Calculated properties

formula  symmetry  case  method  distance between the film's outermost nuclei other than H [Å]  shortest distance between two atoms other than H [Å]
SnGeSi  Ima2  (100) surface, 6.2 Å film, hydrogen-capped  PBEsol  4.303  2.344